ωB97X-D3(BJ) predicts that gaseous NHBr2⁺ (doublet, cation of: dibromoamine) has a N partial atomic charge (Hirshfeld) of -0.01 e, a H partial atomic charge (Hirshfeld) of 0.22 e, a Hirshfeld atomic charge of each Br of 0.40 e, a Hirshfeld atomic spin population of nitrogen of 0.50, a Hirshfeld atomic spin population of hydrogen of 0.02 and a Hirshfeld N_α − N_β for each Br atom of 0.24.

ωB97X-D3(BJ) gives gaseous NCO (name: the neutral radical of the isocyanato ligand) a N partial atomic charge (Hirshfeld) of -0.15 e, a C partial atomic charge (Hirshfeld) of 0.26 e, an O partial atomic charge (Hirshfeld) of -0.11 e, a Hirshfeld atomic spin population of nitrogen of 0.64, a Hirshfeld atomic spin population of carbon of 0.07 and a Hirshfeld atomic spin population of oxygen of 0.29.

ωB97X-D3(BJ) predicts that gaseous NFBr⁻ (triplet, in loosely held pieces, anion of: bromofluoronitrogen) has a N partial atomic charge (Hirshfeld) of -0.06 e, a F partial atomic charge (Hirshfeld) of -0.04 e, a Br partial atomic charge (Hirshfeld) of -0.90 e, a Hirshfeld atomic spin population of nitrogen of 1.68, a Hirshfeld atomic spin population of fluorine of 0.26 and a Hirshfeld atomic spin population of bromine of 0.06.

ωB97X-D3(BJ) gives gaseous NS⁺ (singlet, cation of: nitrogen monosulfide) a N partial atomic charge (Hirshfeld) of 0.15 e and a S partial atomic charge (Hirshfeld) of 0.85 e.